Calculated properties

* Ta3W2 (space group I4/mmm), Mo substituting for W, 1 in 10: TM (remark: doubtful: it includes the strain energy of another functional's geometry) ΔE_sub -0.21 eV
* Pd3RhTe6 (space group #146), substitutional Se on the Te site (Se(Te)) (site 2 of 2), 1 in 18: MS-PBEl (remark: doubtful: it includes the strain energy of another functional's geometry) ΔE_sub 0.30 eV
* AgAlSSe (space group I212121), Ge substituting for Al, 1 in 8: r2SCAN ΔE_sub 3.10 eV
* IrSiTa (space group #62), substitutional vanadium on the Ta site, 1 in 8: r²SCAN+SOC (remark: doubtful: it includes the strain energy of another functional's geometry) ΔE_sub 0.55 eV
* CaScSn6 (space group #123), substitutional Ta on the Sc site (Ta(Sc)), 1 in 4: optB88-vdW (remark: doubtful: it includes the strain energy of another functional's geometry) ΔE_sub 2.89 eV
* CaCu4P2 (space group #166), substitutional Co on the Cu site (Co(Cu)) (6-fold site), 1 in 16: BEEF-vdW (remark: doubtful: it includes the strain energy of another functional's geometry) ΔE_sub 0.33 eV
* AgCu4 (space group I4/mmm), Ni substituting for Cu (next to 12 Cu), 1 in 20: LDA (remark: doubtful: it includes the strain energy of another functional's geometry) ΔE_sub -0.03 eV
* Hf3N4Ta (space group #25), substitutional Zr on the Hf site (Zr(Hf)) (site 2 of 3), 1 in 12: PET-OMat-S (machine-learned potential) ΔE_sub -0.02 eV
* Zr3IrNi2Zn3 (space group P-62m), Co substituting for Ni, 1 in 6: PET-OMat-S (machine-learned potential) ΔE_sub 0.21 eV
* GePdPt (space group #157), substitutional Ga on the Ge site (Ga(Ge)) (next to 6 Pd and 3 Pt), 1 in 9: rMS-RPBEl (remark: doubtful: it includes the strain energy of another functional's geometry) ΔE_sub -0.12 eV
* HfMo4N8W3 (space group #6), substitutional C on the N site (C(N)) (site 2 of 8), 1 in 16: HSE06 (remark: doubtful: it includes the strain energy of another functional's geometry) ΔE_sub 1.12 eV
* Pt3Ni3Ge2Si4 (space group Pmm2), As substituting for Si (site 3 of 4), 1 in 16: r2SCAN (remark: doubtful: it includes the strain energy of another functional's geometry) ΔE_sub 0.85 eV
* A15 PtTi3, substitutional Mo on the Pt site (Mo(Pt)), 1 in 8: r2SCAN ΔE_sub 3.12 eV
* Magnéli phase O11Ti6, substitutional Bi on the Ti site (Bi(Ti)) (site 5 of 6), 1 in 12: r2SCAN ΔE_sub 5.95 eV
* ringwoodite (Mg2O4Si), substitutional Ir on the Mg site (Ir(Mg)), 1 in 8: r²SCAN+rVV10 (remark: doubtful: it includes the strain energy of another functional's geometry) ΔE_sub 7.73 eV
* Ag2O4SiZn (space group #7), substitutional Cr on the Si site (Cr(Si)), 1 in 4: PBEsol ΔE_sub 3.36 eV
* N3RhSr3 (space group #176), substitutional In on the Rh site (In(Rh)), 1 in 4: LDA (remark: doubtful: it includes the strain energy of another functional's geometry) ΔE_sub 0.62 eV
* D022 Al3Ti (space group #139), substitutional Sn on the Ti site (Sn(Ti)), 1 in 9: r²SCAN-L (remark: doubtful: it includes the strain energy of another functional's geometry) ΔE_sub 3.48 eV
* Pt2Si4TiW (space group #123), substitutional Nb on the Ti site (Nb(Ti)), 1 in 4: PBEsol ΔE_sub 0.40 eV
* Mg2PtSr (space group #160), substitutional Fe on the Pt site (Fe(Pt)), 1 in 8: PBEsol ΔE_sub 3.52 eV
* Cu3NbSeTe3 (space group #160), substitutional Sb on the Se site (Sb(Se)), 1 in 4: HSE06 (remark: doubtful: it includes the strain energy of another functional's geometry) ΔE_sub 2.33 eV
* Al4CoNi3 (space group #123), substitutional Au on the Co site (Au(Co)), 1 in 8: MACE-MPA-0 (machine-learned potential) ΔE_sub 1.08 eV
* ω-B2W, substitutional Li on the W site (Li(W)), 1 in 16: PBEsol ΔE_sub 0.73 eV
* CaPdRhY (space group #216), substitutional Au on the Pd site (Au(Pd)), 1 in 8: r2SCAN ΔE_sub -0.15 eV
* B2Ru (space group #59), substitutional Lu on the Ru site (Lu(Ru)), 1 in 8: r2SCAN ΔE_sub 1.91 eV
* Bi2Fe4O9 (space group #55), substitutional As on the Bi site (As(Bi)), 1 in 4: HSE06 (remark: not the ground state; doubtful: it includes the strain energy of another functional's geometry) ΔE_sub -0.08 eV
* MgSe2Zn (space group #26), substitutional P on the Se site (P(Se)) (site 2 of 2), 1 in 16: r²SCAN+D3(BJ) ΔE_sub 2.65 eV
* CoO4P (space group #62), substitutional Ir on the Co site (Ir(Co)), 1 in 8: r²SCAN+rVV10 (remark: not the ground state) ΔE_sub 1.60 eV
* Ga3AlSb4 (space group Amm2), Te substituting for Sb (next to 4 Ga), 1 in 16: PBEsol (remark: doubtful) ΔE_sub 0.30 eV
* Se8V9 (space group #1), substitutional Cl on the Se site (Cl(Se)) (site 2 of 8), 1 in 16: PET-MAD-S 1.6 (machine-learned potential) ΔE_sub 1.11 eV
* MgS2TeZn2 (space group #44), substitutional Cu on the Mg site (Cu(Mg)), 1 in 5: PBEsol ΔE_sub 1.89 eV
* Mg2Rh (space group #140), substitutional Ag on the Mg site (Ag(Mg)), 1 in 16: PBEsol ΔE_sub 0.92 eV